First-principles data

- Ce2AgAuSi2 in No. 156: r²SCAN formation energy -0.68 eV per atom